Simulation summary

| compound | case | theory | remark | result |
|---|---|---|---|---|
| amorphous SiO2 surface bearing 4.1 OH groups per nm² | reaction [C11H19O2]* + MoCl5 → Cl* + [C11H19O2]MoCl4* at a full inhibitor layer of 2,2,6,6-tetramethyl-3,5-heptanedione (enol) (bound by Hthd + OH* → C11H19O2* + H2O; 1.4 per nm²), less one molecule per cell,, 1.45 nm² supercell, gas pressure 10 Pa | transition-state theory on r2SCAN+rVV10 | not checked against measurements; from a constrained structure, not a true saddle; one patch of a glass that a learned potential made; the slab has a lower form; with estimated vibrations | log10 of the attempt frequency for reaction from the adsorbed state in s⁻¹ at 400 °C 13.2; log10 of the first-order rate constant for reaction of the adsorbed species, in s⁻¹, at 400 °C -18.6 |
| clean Ru(0001) | reaction [C5H8N]* + Ru(EtCp)2 → EtCp* + [C5H8N]Ru(EtCp)* (Ru(EtCp)2 = bis(ethylcyclopentadienyl)ruthenium) at a full inhibitor layer of pentanenitrile (bound by BuCN → C5H8N* + ½ H2; 2.5 per nm²), 1.57 nm² supercell, gas pressure 10 Pa | transition-state theory on r2SCAN+rVV10 | not checked against measurements; from a constrained structure, not a true saddle; with estimated vibrations | log10 of the attempt frequency for reaction from the adsorbed state in s⁻¹ at 250 °C 12.8; log10 of the first-order rate constant for reaction of the adsorbed species, in s⁻¹, at 250 °C -27.0 |
| amorphous HfO2 surface bearing 6.7 OH groups per nm² | reaction [C4H9S]* + HfI4 → I* + [C4H9S]HfI3 at a full inhibitor layer of butanethiol (bound by BuSH + OH* → C4H9S* + H2O; 3.3 per nm²), less one molecule per cell,, 1.19 nm² supercell, gas pressure 10 Pa | transition-state theory on r2SCAN+rVV10 | not checked against measurements; from a constrained structure, not a true saddle; one patch of a glass that a learned potential made; with estimated vibrations | log10 of the attempt frequency for reaction from the adsorbed state in s⁻¹ at 250 °C 13.1; log10 of the first-order rate constant for reaction of the adsorbed species, in s⁻¹, at 250 °C 11.4 |
| a-Si3N4 with 4.3 NH2/nm² and 4.3 NH/nm² | reaction N-H* + Ru(tmm)(CO)3 → N-Ru(CO)3(tmm·H)* (Ru(tmm)(CO)3 = tricarbonyl(trimethylenemethane)ruthenium) at a full inhibitor layer of 1,2,4-triazole (bound by triazole + NH2* → C2H2N3* + NH3; 3.4 per nm²), less one molecule per cell,, 1.16 nm² supercell, gas pressure 10 Pa | transition-state theory on r2SCAN+rVV10 | not checked against measurements; its edge-sharing tetrahedra may be unusually reactive; one patch of a glass that a learned potential made; the slab has a lower form; with estimated vibrations | log10 of the attempt frequency for reaction from the adsorbed state in s⁻¹ at 250 °C 13.2; log10 of the first-order rate constant for reaction of the adsorbed species, in s⁻¹, at 250 °C -4.4 |
| bare TiN(100) slab | reaction C2H5O* + H2 → EtOH + H* at a full inhibitor layer of ethanol (bound by EtOH → C2H5O* + ½ H2; 6.7 per nm²), 1.78 nm² supercell, gas pressure 10 Pa | transition-state theory on r2SCAN+rVV10 | this method missed its lab check on layers' densities and losses; with estimated vibrations | log10 of the attempt frequency for reaction from the adsorbed state in s⁻¹ at 250 °C 12.1; log10 of the first-order rate constant for reaction of the adsorbed species, in s⁻¹, at 250 °C 8.3 |
| clean Mo(110) | reaction [C5H4N]* + Ru(tmm)(CO)3 → [C5H4N]Ru(tmm)(CO)2* + CO (Ru(tmm)(CO)3 = tricarbonyl(trimethylenemethane)ruthenium) at a full inhibitor layer of pyridine (bound by pyridine → C5H4N* + ½ H2; 4.6 per nm²), 1.54 nm² supercell, gas pressure 10 Pa | transition-state theory on r2SCAN+rVV10 | not checked against measurements; from a constrained structure, not a true saddle; with estimated vibrations | log10 of the attempt frequency for reaction from the adsorbed state in s⁻¹ at 250 °C 10.8; log10 of the first-order rate constant for reaction of the adsorbed species, in s⁻¹, at 250 °C -31.5 |
| clean Cu(111) | reaction Hf(NEtMe)4 → Hf(NEtMe)3* + NEtMe* (Hf(NEtMe)4 = tetrakis(ethylmethylamido)hafnium) at a full inhibitor layer of butylphosphonic acid (bound by BuPO3H2 → PC4H10O3* + ½ H2; 5.4 per nm²), less one molecule per cell,, 1.48 nm² supercell, gas pressure 10 Pa | transition-state theory on r2SCAN+rVV10 | not checked against measurements; a surface atom is drawn up, over an unknown barrier; from a constrained structure, not a true saddle; the inhibitors move aside, over an unknown barrier; the reference layer relaxed to a lower form; with estimated vibrations | log10 of the attempt frequency for reaction from the adsorbed state in s⁻¹ at 250 °C 10.9; log10 of the first-order rate constant for reaction of the adsorbed species, in s⁻¹, at 250 °C -27.7 |
| clean W(110) | reaction HfI4 → HfI4* (between the inhibitors) at a full inhibitor layer of bis(dimethylamino)dimethylsilane (bound by SiMe2(NMe2)2 → SiC4H12N* + C2H6N*; 1.3 per nm²), 1.48 nm² supercell, gas pressure 10 Pa | transition-state theory on r2SCAN+rVV10 | not checked against measurements; from a constrained structure, not a true saddle; the inhibitors move aside, over an unknown barrier; the top may be a constrained point on the way into the layer; with estimated vibrations | log10 of the attempt frequency for reaction from the adsorbed state in s⁻¹ at 250 °C 13.3; log10 of the first-order rate constant for reaction of the adsorbed species, in s⁻¹, at 250 °C 3.5 |
| amorphous Al2O3 with 7.2 OH per nm² | reaction PhPO3H2 → C6H6O3P* + H* (by O-H scission; PhPO3H2 = phenylphosphonic acid), 1.11 nm² cell, gas at 10 Pa | transition-state theory on r2SCAN+rVV10 | this method missed its lab check on sticking probabilities; a lower path may exist; includes a surface proton's move; one patch of a glass that a learned potential made; other bonds change too; the slab has a lower form; with estimated vibrations | log10 of the attempt frequency for reaction from the adsorbed state in s⁻¹ at 250 °C 14.3; log10 of the first-order rate constant for reaction of the adsorbed species, in s⁻¹, at 250 °C 5.5 |